DFT results

[PBEsol] AlGaInP3 in Imm2: lattice constant a = 3.946 Å, lattice constant b = 3.953 Å, lattice constant c = 16.83 Å, density = 3.852 g/cm³, mean distance to the nearest neighbour = 2.398 Å
[PBEsol] TiAl in P4/nmm: volume = 16.1 Å³/atom
[revTPSS] NbTiCN in R3m, lattice parameters set to ZrNbCN values: density of states within about 0.2 eV of the Fermi level = 0.393 states/eV per atom, mean Fermi velocity = 5.594 10⁵ m/s
[PBEsol] RuCoSi2Ge2 in R-3m: density = 6.891 g/cm³, mean distance to the nearest neighbour = 2.349 Å, lattice constant a = 3.797 Å, lattice constant c = 20.93 Å, mean distance from the Ru site to its 8 nearest neighbours = 2.536 Å
[r2SCAN] Ru8Nb4TaTi3 in P4mm, at 4 GPa: change in volume = -1.608 %
[r2SCAN+rVV10] merenskyite (PdTe2): density of states within about 0.2 eV of the Fermi level = 0.464 states/eV per atom, mean Fermi velocity = 6.758 10⁵ m/s
[PBE] TiSnBa2O6 in Fm-3m, biaxially strained by -1% in the (001) plane: computed band gap = 2.77 eV
[SevenNet-0 (machine-learned potential)] FeCaCO2 in P4/mmm: volume = 11.0 Å³/atom